{"formula": "amorphous Ga2O3", "case": "O atom (neighbours Ga at 1.95 Å (which has 3 O), Ga at 1.97 Å (5 O), Ga at 2.00 Å (4 O), Ga at 2.10 Å (5 O); 2.22 Å from the defect) at an O vacancy (charge 0; the missing O was bonded to 3 Ga; nearest metals Ga at 1.6 Å, Ga at 1.6 Å, Ga at 1.9 Å, Ga at 3.4 Å and Ga at 3.5 Å), 1 eV broadening, energy scale calibrated to ZnO's measured peak", "xc": "r2SCAN with a full core hole", "remark": "not checked against measurements; a learned potential made the glass", "O K-edge absorption cross section at the 1st of 4 peaks [Mb]": 1.11, "σ_abs at O K-edge peak 2 of 4 [Mb]": 1.06, "oxygen K-edge X-ray absorption cross section at peak 3 of 4 [Mb]": 0.74, "O K-edge XAS peak cross-section (peak 4 of 4) [Mb]": 0.66}
{"formula": "amorphous InGaZnO4", "case": "O atom (neighbours Ga at 1.85 Å (which has 4 O), Ga at 1.92 Å (5 O), Zn at 1.93 Å (4 O)), defect-free quenched configuration #4, spectral broadening 1 eV, measured ZnO peak used as the energy calibration standard", "xc": "r2SCAN with a full core hole", "remark": "not checked against measurements; a learned potential made the glass", "O K-edge absorption cross section at the 1st of 2 peaks [Mb]": 1.19, "σ_abs at O K-edge peak 2 of 2 [Mb]": 0.71}
{"formula": "a-InGaZnO (In:Ga:Zn = 3:1:1)", "case": "O atom (neighbours Ga at 1.88 Å (which has 4 O), Zn at 2.17 Å (4 O), In at 2.20 Å (6 O), In at 2.23 Å (5 O); 2.69 Å from the defect) at an O vacancy (charge +2; the missing O was bonded to 3 In and 1 Ga; nearest metals Ga at 2.1 Å, In at 2.5 Å, In at 2.5 Å, In at 2.7 Å and In at 3.3 Å), broadened by 1 eV, energy scale aligned to the experimental peak of ZnO", "xc": "LAK with a full core hole on r2SCAN geometries", "remark": "not checked against measurements; a learned potential made the glass", "O K-edge absorption cross section at the 1st of 3 peaks [Mb]": 1.00, "σ_abs at O K-edge peak 2 of 3 [Mb]": 0.76, "oxygen K-edge X-ray absorption cross section at peak 3 of 3 [Mb]": 0.38}
{"formula": "amorphous In-Zn mixed oxide with a molar In-to-Zn ratio of 1:1", "case": "mean spectrum of 8 random O atoms, defect-free quenched configuration #4, spectral broadening 1 eV, measured ZnO peak used as the energy calibration standard", "xc": "r2SCAN with a full core hole", "remark": "not checked against measurements; a learned potential made the glass", "O K-edge absorption cross section at the 1st of 2 peaks [Mb]": 0.88, "σ_abs at O K-edge peak 2 of 2 [Mb]": 0.81}
{"formula": "amorphous In-Ga mixed oxide with a molar In-to-Ga ratio of 1:1", "case": "O atom (neighbours Ga at 1.88 Å (which has 5 O), Ga at 1.89 Å (4 O), In at 2.17 Å (5 O)), defect-free quenched configuration #1, spectral broadening 1 eV, measured ZnO peak used as the energy calibration standard", "xc": "r2SCAN with half a core hole", "remark": "not checked against measurements; a learned potential made the glass", "O K-edge absorption cross section at the 1st of 5 peaks [Mb]": 1.08, "σ_abs at O K-edge peak 2 of 5 [Mb]": 0.98, "oxygen K-edge X-ray absorption cross section at peak 3 of 5 [Mb]": 0.91, "O K-edge XAS peak cross-section (peak 4 of 5) [Mb]": 0.57, "O K-edge XAS peak cross-section (peak 5 of 5) [Mb]": 0.53}
{"formula": "a-InGaZnO (In:Ga:Zn = 4:1:1)", "case": "O atom (neighbours In at 2.12 Å (which has 5 O), In at 2.15 Å (5 O), In at 2.17 Å (5 O), In at 2.20 Å (5 O)), defect-free quenched configuration #1, spectral broadening 1 eV, measured ZnO peak used as the energy calibration standard", "xc": "LAK with a full core hole on r2SCAN geometries", "remark": "not checked against measurements; a learned potential made the glass", "O K-edge absorption cross section at the 1st of 3 peaks [Mb]": 1.11, "σ_abs at O K-edge peak 2 of 3 [Mb]": 0.80, "oxygen K-edge X-ray absorption cross section at peak 3 of 3 [Mb]": 0.33}
{"formula": "a-InGaZnO (In:Ga:Zn = 2:1:1)", "case": "O atom (neighbours In at 2.13 Å (which has 5 O), In at 2.16 Å (5 O), Ga at 2.20 Å (5 O), In at 2.33 Å (5 O); 2.44 Å from the defect) at an O vacancy (charge +2; the missing O was bonded to 4 In; nearest metals In at 2.1 Å, In at 2.5 Å, In at 2.6 Å, In at 2.7 Å and Zn at 3.6 Å), broadened by 1 eV, energy scale aligned to the experimental peak of ZnO", "xc": "r2SCAN with half a core hole", "remark": "not checked against measurements; a learned potential made the glass", "O K-edge absorption cross section at the 1st of 3 peaks [Mb]": 1.09, "σ_abs at O K-edge peak 2 of 3 [Mb]": 0.67, "oxygen K-edge X-ray absorption cross section at peak 3 of 3 [Mb]": 0.88}
{"formula": "amorphous In-Ga-Zn oxide (In:Ga:Zn = 5:1:3)", "case": "O atom (neighbours Zn at 1.91 Å (which has 4 O), Zn at 1.99 Å (5 O), In at 2.13 Å (5 O), Zn at 2.35 Å (5 O)), defect-free, quenched sample 2, 1 eV broadening, energy scale calibrated to ZnO's measured peak", "xc": "r2SCAN with a full core hole", "remark": "not checked against measurements; a learned potential made the glass", "peak photoabsorption cross section in the single-peaked O K-edge spectrum [Mb]": 1.03}
{"formula": "amorphous In-Zn mixed oxide with a molar In-to-Zn ratio of 1:3", "case": "O atom (neighbours Zn at 1.93 Å (which has 4 O), Zn at 1.96 Å (4 O), Zn at 2.00 Å (4 O), In at 2.26 Å (6 O)), defect-free quenched configuration #3, spectral broadening 1 eV, measured ZnO peak used as the energy calibration standard", "xc": "r2SCAN with a full core hole", "remark": "not checked against measurements; a learned potential made the glass", "O K-edge absorption cross section at the 1st of 3 peaks [Mb]": 1.20, "σ_abs at O K-edge peak 2 of 3 [Mb]": 0.82, "oxygen K-edge X-ray absorption cross section at peak 3 of 3 [Mb]": 0.65}
{"formula": "amorphous In2O3", "case": "O atom (neighbours In at 2.06 Å (which has 5 O), In at 2.26 Å (6 O), In at 2.33 Å (6 O), In at 2.37 Å (6 O)), defect-free, quenched sample 3, 1 eV broadening, energy scale calibrated to ZnO's measured peak", "xc": "r2SCAN with a full core hole", "remark": "not checked against measurements; a learned potential made the glass", "O K-edge absorption cross section at the 1st of 3 peaks [Mb]": 1.05, "σ_abs at O K-edge peak 2 of 3 [Mb]": 0.79, "oxygen K-edge X-ray absorption cross section at peak 3 of 3 [Mb]": 0.36}
{"formula": "a-InGaZnO (In:Ga:Zn = 1:2:1)", "case": "O atom (neighbours Ga at 1.82 Å (which has 4 O), In at 2.06 Å (4 O), In at 2.24 Å (5 O); 3.21 Å from the defect) at an O vacancy (charge +2; the missing O was bonded to 2 Ga and 1 Zn; nearest metals Zn at 2.1 Å, Ga at 2.7 Å, Ga at 2.9 Å, Ga at 3.3 Å and Ga at 3.3 Å), broadened by 1 eV, energy scale aligned to the experimental peak of ZnO", "xc": "LAK with a full core hole on r2SCAN geometries", "remark": "not checked against measurements; a learned potential made the glass; includes a lasting rearrangement of the glass", "O K-edge absorption cross section at the 1st of 2 peaks [Mb]": 0.67, "σ_abs at O K-edge peak 2 of 2 [Mb]": 0.94}
{"formula": "a-InGaZnO (In:Ga:Zn = 1:3:2)", "case": "O atom (neighbours Ga at 1.89 Å (which has 3 O), Zn at 1.98 Å (4 O), Zn at 2.06 Å (5 O), Zn at 2.08 Å (5 O); 2.72 Å from the defect) at an O vacancy (charge 0; the missing O was bonded to 3 Ga; nearest metals Ga at 1.4 Å, Ga at 1.6 Å, Ga at 3.3 Å, Zn at 3.3 Å and Zn at 3.3 Å), broadened by 1 eV, energy scale aligned to the experimental peak of ZnO", "xc": "r2SCAN with a full core hole", "remark": "not checked against measurements; a learned potential made the glass", "O K-edge absorption cross section at the 1st of 3 peaks [Mb]": 0.81, "σ_abs at O K-edge peak 2 of 3 [Mb]": 0.87, "oxygen K-edge X-ray absorption cross section at peak 3 of 3 [Mb]": 0.95}